a-SiO2 with a surface OH coverage of 4.1 per nm², reaction O-H* + SiMe2Cl2 → O-SiMe2Cl* + HCl (SiMe2Cl2 = dichlorodimethylsilane), cell footprint 1.45 nm², gas pressure set to 10 Pa / transition-state theory on rev-vdW-DF2//r2SCAN+rVV10 (remark: this method missed its lab check on sticking probabilities; one patch of a glass that a learned potential made; the adsorbed and transition states count from slightly different forms of the surface; the reference surface relaxed to a lower form; the slab has a lower form) / kB T² d ln k/dT for the reaction from the adsorbed state at 250 °C 1.02 eV / log10 of the rate constant from the adsorbed state in s⁻¹ at 250 °C 1.4